Calculated properties

aqueous reaction Si(OH)2F-NHSiH3 + H2PO4⁻ (Si–N scission, SiN_x cluster model), 1 M etchant, 3 more waters treated explicitly, associative channel by ωB97M-V/C-PCM//B3LYP-D4 (remark: this method missed its lab check; ωB97M-V's Si-N barriers are far below those from measured etch rates) → ΔG‡ at 25 °C (maximum rise in G from the reactants or any prior minimum) 48.1 kJ mol⁻¹, log₁₀(k_TST/s⁻¹) per bond (25 °C, [etchant] = 1 M) 4.4
the aqueous cleavage of the Ge-Si bond of Ge(SiH3)2(OH)-SiH3 (a cluster model of SiGe) by NH2O⁻, 3 further explicit waters, etchant at 1 mol/L, an alternative to the lowest path found, direct path with no adduct by r2SCAN-D4/SMD//B3LYP-D4 (remark: this method missed its lab check; ωB97M-V's barriers for Ge and SiGe are far above those from measured etch rates) → ΔG‡ at 25 °C (maximum rise in G from the reactants or any prior minimum) 93.5 kJ mol⁻¹
aqueous cleavage of the Si-N bond of Si(OSi(OH)3)(OH)2-NHSiH3 (a cluster model of nitride with silica on it) by HF with H3PO4, associative mechanism, 3 additional explicit waters, preformed etchant complex at 1 mol/L by r2SCAN-D4/SMD//B3LYP-D4 (remark: this method missed its lab check; ωB97M-V's Si-N barriers are far below those from measured etch rates) → ΔG‡ at 25 °C (maximum rise in G from the reactants or any prior minimum) 13.1 kJ mol⁻¹, lg(k/s⁻¹) per bond from Eyring theory at 25 °C and c(preassociated etchant) = 1 mol/L 10.5
aqueous hydrolytic cleavage of the Si–Si bond of SiH3–SiH3 by water, a molecular cluster model of silicon, etchant at 1 mol/L, no additional explicit waters, direct adduct-free path by r2SCAN-D4/SMD//B3LYP-D4 (remark: this method missed its lab check) → ΔG‡ at 25 °C (maximum rise in G from the reactants or any prior minimum) 173.5 kJ mol⁻¹, lg(k/s⁻¹) per bond from Eyring theory in pure H2O at 25 °C -17.6
hydrolytic scission of the Si–C bond of Si(OH)F2–CH3, a molecular model of low-k organosilicate glass, promoted by ethylenediamine (EDA) in water, 1 M etchant, 3 more waters treated explicitly, associative channel by PBE0-D3(BJ)/SMD//B3LYP-D4 (remark: this method missed its lab check) → ΔG‡ at 25 °C (maximum rise in G from the reactants or any prior minimum) 144.3 kJ mol⁻¹, log₁₀(k_TST/s⁻¹) per bond (25 °C, [etchant] = 1 M) -12.5
Si-Ge bond oxidation in an aqueous medium with H2O2 as the oxidizing agent (SiGe represented by a SiH2(GeH3)-GeH3 cluster), concerted oxidation pathway, an alternative to the lowest one located, 6 additional explicit waters, etchant concentration 1 mol/L by ωB97M-V/SMD//B3LYP-D4 (remark: this method missed its lab check; a structure keeps a stray imaginary mode; ωB97M-V's barriers for Ge and SiGe are far above those from measured etch rates) → ΔG‡ at 25 °C (maximum rise in G from the reactants or any prior minimum) 132.3 kJ mol⁻¹
water-induced Al–P bond scission in aqueous Al(OH)2(H2O)-PH2 (a molecular model of AlP), 3 further explicit waters, in pure water, an alternative to the lowest path found, hydrolysis by LC-ωPBE-D3(BJ)/SMD//B3LYP-D4 (remark: this method missed its lab check; the metal has fewer neighbors than in many solids, so may react far more easily than its film; the metal may hold too few waters; ωB97M-V's barriers on metals are below measured ones) → ΔG‡ at 25 °C (maximum rise in G from the reactants or any prior minimum) 41.3 kJ mol⁻¹
Ti–O bond cleavage in Ti(OH)3-OTi(OH)3 (a cluster model of TiO2) by HF2⁻ in aqueous solution, with 1 additional explicit H₂O, etchant 1 mol/L, path beginning with the incoming ligand binding to the metal by LC-ωPBE-D3(BJ)/SMD//B3LYP-D4 (remark: this method missed its lab check; the metal has fewer neighbors than in many solids, so may react far more easily than its film; the metal may hold too few waters; with so few waters the barrier may be far off; ωB97M-V's barriers on metals are below measured ones; forms with a further bridge, which can be much lower, were left out) → ΔG‡ at 25 °C (maximum rise in G from the reactants or any prior minimum) 43.4 kJ mol⁻¹, log₁₀(k_TST/s⁻¹) per bond (25 °C, [etchant] = 1 M) 5.2
aqueous-phase reaction of HF with Si(SiH3)(OH)2-SiH3 (Si cluster model) that breaks the Si-Si bond, 1 M etchant, 6 more waters treated explicitly, associative channel by ωB97M-V/SMD//B3LYP-D4 (remark: this method missed its lab check; rough, as its top isn't a saddle) → ΔG‡ at 25 °C (maximum rise in G from the reactants or any prior minimum) 62.9 kJ mol⁻¹, log₁₀(k_TST/s⁻¹) per bond (25 °C, [etchant] = 1 M) 1.8, log10 k_Eyring (second order, per bond, k in L mol⁻¹ s⁻¹, dilute limit, 25 °C) 1.8
H3PO4-mediated scission of the Si–O bond of Si(CH2CH2CF3)(OH)2-OSiH3, a cluster model of a low-κ film or a silane monolayer, in water, with 3 extra explicit solvent waters and 1 molar etchant, a second alternative (associative) to the lowest-lying pathway found by ωB97M-V/SMD//B3LYP-D4 (remark: this method missed its lab check) → ΔG‡ at 25 °C (maximum rise in G from the reactants or any prior minimum) 88.2 kJ mol⁻¹
aqueous OH⁻ attack on the Si-H bond of Si(SiH3)F2-H, a cluster model of silicon, in the presence of N(CH3)4⁺, associative alternative to the most favorable pathway found, 1 M etchant as a preformed complex, 3 added explicit waters by LC-ωPBE-D3(BJ)/SMD//B3LYP-D4 (remark: this method missed its lab check; rough, as a constrained structure stands in for a saddle) → ΔG‡ at 25 °C (maximum rise in G from the reactants or any prior minimum) 75.7 kJ mol⁻¹
wet-etch reaction in which aqueous NH2O⁻ breaks the Si-Si bond of silicon modeled as a SiHF2-SiH3 cluster, 1 M etchant, 3 more waters treated explicitly, associative channel by ωB97M-V/SMD//B3LYP-D4 (remark: this method missed its lab check) → ΔG‡ at 25 °C (maximum rise in G from the reactants or any prior minimum) 48.8 kJ mol⁻¹, log₁₀(k_TST/s⁻¹) per bond (25 °C, [etchant] = 1 M) 4.2
Ti–O bond cleavage in Ti(OH)3-OTi(OH)3 (TiO2 cluster model) by HF2⁻ and NH4⁺ in aqueous solution, alternative to the lowest reaction path found, bond from metal to entering group formed first, 3 extra explicit waters, c(etchant) = 1 mol/L, etchant fragments already together by ωB97M-V/C-PCM//B3LYP-D4 (remark: this method missed its lab check; the metal has fewer neighbors than in many solids, so may react far more easily than its film; the metal may hold too few waters; ωB97M-V's barriers on metals are below measured ones; forms with a further bridge, which can be much lower, were left out) → ΔG‡ at 25 °C (maximum rise in G from the reactants or any prior minimum) 64.0 kJ mol⁻¹
oxidation of the Si–H bond in the silicon cluster model SiH(SiH3)2–H by aqueous H2O2, concerted oxidation pathway, an alternative to the lowest one located, 4 additional explicit waters, etchant concentration 1 mol/L by ωB97M-V/C-PCM//B3LYP-D4 (remark: this method missed its lab check; probably too high, as this functional overestimates saddles with a long O-O bond) → ΔG‡ at 25 °C (maximum rise in G from the reactants or any prior minimum) 178.1 kJ mol⁻¹
aqueous Si-Cl bond breaking on post-halogen-etch Si (Si(SiH3)3-Cl cluster) with HF as the attacking species, 1 M etchant, 2 more waters treated explicitly, associative channel by DLPNO-CCSD(T)/CBS//B3LYP-D4 plus ωB97M-V/SMD solvation (remark: this method missed its lab check) → ΔG‡ at 25 °C (maximum rise in G from the reactants or any prior minimum) 76.0 kJ mol⁻¹, log₁₀(k_TST/s⁻¹) per bond (25 °C, [etchant] = 1 M) -0.5
wet-chemical scission of the organosilicate low-k model compound Si(CH3)2(OH)–OSi(OH)3 at its Si–O bond by HF combined with HCl in aqueous medium, associative mechanism, 3 additional explicit waters, preformed etchant complex at 1 mol/L by LC-ωPBE-D3(BJ)/SMD//B3LYP-D4 (remark: this method missed its lab check) → ΔG‡ at 25 °C (maximum rise in G from the reactants or any prior minimum) 58.2 kJ mol⁻¹, lg(k/s⁻¹) per bond from Eyring theory at 25 °C and c(preassociated etchant) = 1 mol/L 2.6
NH2O⁻ (aq) cleavage of Si-H at an edge Si(OH)-H group of a 10-atom, H-passivated silicon cage representing a (100) surface, 1 M etchant, 3 more waters treated explicitly, associative channel by PBE0-D3(BJ)/SMD//B3LYP-D4 (remark: this method missed its lab check) → ΔG‡ at 25 °C (maximum rise in G from the reactants or any prior minimum) 55.5 kJ mol⁻¹, log₁₀(k_TST/s⁻¹) per bond (25 °C, [etchant] = 1 M) 3.1
Zn–O bond scission in Zn(OH)(H2O)2–OIn(OH)2(H2O) by the HF2⁻ ion in water (cluster model of In-, Ga-, Zn- or Sn-based oxides like IGZO or ITO), extra explicit waters: 3, etchant: 1 M, path: new group binds to the metal first by LC-ωPBE-D3(BJ)/SMD//B3LYP-D4 (remark: this method missed its lab check; the metal has fewer neighbors than in many solids, so may react far more easily than its film; the metal may hold too few waters; ωB97M-V's barriers on metals are below measured ones; forms with a further bridge, which can be much lower, were left out) → Gibbs free energy barrier at 25 °C (largest rise from the reactants or any preceding minimum, including off-path minima) 31.9 kJ mol⁻¹, log₁₀(k_TST/s⁻¹) per bond (25 °C, [etchant] = 1 M) 7.2
Si-N bond scission by aqueous HF in Si(NH2)2(OH)-NHSiH3 (a model cluster for Si3N4), 2 additional explicit water molecules, 1 M etchant, associative pathway, not the lowest path found by DLPNO-CCSD(T)/CBS//B3LYP-D4 plus ωB97M-V/SMD solvation (remark: this method missed its lab check; ωB97M-V's Si-N barriers are far below those from measured etch rates) → ΔG‡ at 25 °C (maximum rise in G from the reactants or any prior minimum) 76.3 kJ mol⁻¹
H2SO4 attack on a Hf(OH)3-OHf(OH)3 cluster representing HfO2 with Hf–O bond rupture in aqueous medium, alternative to the lowest reaction path found, bond from metal to entering group formed first, 3 extra explicit waters, c(etchant) = 1 mol/L, etchant fragments already together by LC-ωPBE-D3(BJ)/SMD//B3LYP-D4 (remark: this method missed its lab check; the metal has fewer neighbors than in many solids, so may react far more easily than its film; the metal may hold too few waters; ωB97M-V's barriers on metals are below measured ones; forms with a further bridge, which can be much lower, were left out) → ΔG‡ at 25 °C (maximum rise in G from the reactants or any prior minimum) 60.3 kJ mol⁻¹
Si-Si bond oxidation by H2O2 in water (silicon cluster model SiH2(SiH3)-SiH3), microsolvated by 4 additional H2O, etchant at 1 M, multistep oxidative route, not the lowest identified by DLPNO-CCSD(T)/CBS//B3LYP-D4 plus ωB97M-V/SMD solvation (remark: this method missed its lab check; a structure keeps a stray imaginary mode) → ΔG‡ at 25 °C (maximum rise in G from the reactants or any prior minimum) 131.3 kJ mol⁻¹
Ge-Si bond oxidation in an aqueous medium with H2O2 as the oxidizing agent (SiGe represented by a GeH2(SiH3)-SiH3 cluster), 4 additional explicit water molecules, 1 M etchant, stepwise oxidation by ωB97M-V/C-PCM//B3LYP-D4 (remark: this method missed its lab check; ωB97M-V's barriers for Ge and SiGe are far above those from measured etch rates) → ΔG‡ at 25 °C (maximum rise in G from the reactants or any prior minimum) 130.9 kJ mol⁻¹, log₁₀(k_TST/s⁻¹) per bond (25 °C, [etchant] = 1 M) -10.1
HF attack on a SiF3-Ge(SiH3)3 cluster representing SiGe with Si–Ge bond rupture in aqueous medium, 3 additional explicit water molecules, 1 M etchant, associative pathway, not the lowest path found by PBE0-D3(BJ)/SMD//B3LYP-D4 (remark: this method missed its lab check; ωB97M-V's barriers for Ge and SiGe are far above those from measured etch rates) → ΔG‡ at 25 °C (maximum rise in G from the reactants or any prior minimum) 81.2 kJ mol⁻¹
Si–O bond cleavage in SiF3-OSiH3 (a cluster model of SiO2) by F⁻ in aqueous solution, explicit solvation +1 H₂O, etchant 1 mol·L⁻¹, associative alternative to the lowest path located by ωB97M-V/SMD//B3LYP-D4 (remark: this method missed its lab check; rough, as a constrained structure stands in for a saddle; with so few waters the barrier may be far off) → ΔG‡ at 25 °C (maximum rise in G from the reactants or any prior minimum) 78.1 kJ mol⁻¹
the aqueous cleavage of the Al-N bond of AlCl2(H2O)-NHAl(OH)2(H2O) (a cluster model of AlN) by water, 3 further explicit waters, in pure water, hydrolysis by r2SCAN-D4/SMD//B3LYP-D4 (remark: this method missed its lab check; the metal has fewer neighbors than in many solids, so may react far more easily than its film; the metal may hold too few waters; ωB97M-V's barriers on metals are below measured ones; forms with a further bridge, which can be much lower, were left out) → ΔG‡ at 25 °C (maximum rise in G from the reactants or any prior minimum) 57.6 kJ mol⁻¹, lg(k/s⁻¹) per bond from Eyring theory in pure H2O at 25 °C 2.7
the aqueous cleavage of the Si-H bond of SiH2(GeH3)-H (a cluster model of SiGe) by acid hydrolysis with H3O⁺, 3 further explicit waters, etchant at 1 mol/L, direct path with no adduct by r2SCAN-D4/SMD//B3LYP-D4 (remark: this method missed its lab check; probably too high, as the hydronium must stay beside the bond) → ΔG‡ at 25 °C (maximum rise in G from the reactants or any prior minimum) 118.9 kJ mol⁻¹, log₁₀(k_TST/s⁻¹) per bond (25 °C, [etchant] = 1 M) -8.0
the aqueous cleavage of the Ta-O bond of TaO(OH)2-OTaO(OH)2 (a cluster model of Ta2O5) by water, 4 further explicit waters, in pure water, hydrolysis by ωB97M-V/SMD//B3LYP-D4 (remark: this method missed its lab check; the metal has fewer neighbors than in many solids, so may react far more easily than its film; the metal may hold too few waters; ωB97M-V's barriers on metals are below measured ones; forms with a further bridge, which can be much lower, were left out) → ΔG‡ at 25 °C (maximum rise in G from the reactants or any prior minimum) 65.8 kJ mol⁻¹, lg(k/s⁻¹) per bond from Eyring theory in pure H2O at 25 °C 1.3
aqueous-phase peracetic acid oxidation of the Si-Sn bond in a Si(OH)3-SnH3 cluster representing SiGeSn, 3 further explicit waters, etchant at 1 mol/L, a second alternative to the lowest path found, multistep oxidation by ωB97M-V/SMD//B3LYP-D4 (remark: this method missed its lab check) → ΔG‡ at 25 °C (maximum rise in G from the reactants or any prior minimum) 74.7 kJ mol⁻¹
reaction of H3O⁺(aq) with the GeO2 model cluster Ge(OH)3-OGe(OH)3 that hydrolyzes the Ge–O bond, 1 M etchant, 2 more waters treated explicitly, associative channel by PBE0-D3(BJ)/SMD//B3LYP-D4 (remark: this method missed its lab check; probably too high, as the hydronium must stay beside the bond) → ΔG‡ at 25 °C (maximum rise in G from the reactants or any prior minimum) 45.1 kJ mol⁻¹, log₁₀(k_TST/s⁻¹) per bond (25 °C, [etchant] = 1 M) 4.9
Si-O hydrolysis in Si(NH2)(OH)2-OSiH3 (SiON cluster model, aqueous, H3PO4-assisted), 3 additional explicit water molecules, 1 M etchant, associative pathway, not the lowest path found by ωB97M-V/SMD//B3LYP-D4 (remark: this method missed its lab check) → ΔG‡ at 25 °C (maximum rise in G from the reactants or any prior minimum) 62.2 kJ mol⁻¹
the aqueous cleavage of the Zr-O bond of Zr(OH)F2-OZr(OH)3 (a cluster model of ZrO2) by H3PO4, 3 further explicit waters, etchant at 1 mol/L, a second alternative to the lowest path found, a path on which the metal first binds the new group by LC-ωPBE-D3(BJ)/SMD//B3LYP-D4 (remark: this method missed its lab check; the metal has fewer neighbors than in many solids, so may react far more easily than its film; the metal may hold too few waters; ωB97M-V's barriers on metals are below measured ones; forms with a further bridge, which can be much lower, were left out) → ΔG‡ at 25 °C (maximum rise in G from the reactants or any prior minimum) 57.7 kJ mol⁻¹
scission by HF(aq) with H3PO4(aq) of the Si–N bond in the Si(NHSiH3)2(NH2)-NHSiH3 cluster model of SiN_x, associative mechanism, 3 additional explicit waters, preformed etchant complex at 1 mol/L by ωB97M-V/SMD//B3LYP-D4 (remark: this method missed its lab check; ωB97M-V's Si-N barriers are far below those from measured etch rates) → ΔG‡ at 25 °C (maximum rise in G from the reactants or any prior minimum) 28.9 kJ mol⁻¹, lg(k/s⁻¹) per bond from Eyring theory at 25 °C and c(preassociated etchant) = 1 mol/L 7.7